First-principles data

Within rSCAN, trigonal SbSeBr in No. 156 (25% unlike-species pairs, P3m1 ordering) (remark: doubtful: it includes the strain energy of another functional's geometry) is found to have an energy relative to the ordered P63mc structure of 171.5 meV atom⁻¹.

trigonal Ga2TeS in No. 156 (17% unlike-species pairs, P3m1 ordering) was studied in rev-vdW-DF2, where its energy relative to the ordered P63mc structure equals 0.222 meV atom⁻¹.

Within PBEsol+D3, trigonal Ga2TeSe in No. 164 (0% unlike-species pairs, P-3m1 ordering) (remark: doubtful: it includes the strain energy of another functional's geometry) is found to have an energy relative to the ordered P63mc structure of 5.902 meV atom⁻¹.